First-principles data

MIM structure with a monoclinic HfO2(010) dielectric and TiN(001) electrodes, Ti atom (bonded to 1 H at 1.92 Å and 5 N at 2.01 to 2.14 Å; bonded to the added H; in the electrode's outer plane) at H on O's site (1.8 Å into the monoclinic HfO2(010) from the electrode's outer plane) in a stack
functional: PBEsol ΔSCF on r2SCAN geometries
remark: atoms' shifts narrowly missed their lab check; one small model of the interface; the stack has a lower, rebuilt form
core-level Ti 2p binding-energy shift (relative to the same atom without the defect): -0.30 eV
initial-state part of the Ti 2p shift (relative to the same atom without the defect): -0.39 eV
final-state (screening) part of the Ti 2p shift (relative to the same atom without the defect): 0.09 eV